formula; space group; case; theory; result
Y2CuGa; Fm-3m, no. 225; (110) slab, 4.9 Å film; r²SCAN; "mean distance to the nearest neighbour 2.831 Å; distance between the film's outermost nuclei 2.596 Å; shortest distance between two atoms 2.755 Å"
WRh3; Pm-3m, no. 221; (311) slab, 10.4 Å film; r²SCAN+SOC; density of states within about 0.2 eV of the Fermi level 0.811 states/eV per atom
Ba2ThCu2Se5; C2/m, no. 12; (010) slab, 6.3 Å film; SevenNet-0 (machine-learned potential); surface energy 0.56 J/m²
Sr5Ga2; C2/c; (001) surface, 4.0 Å film; r²SCAN; work function 2.52 eV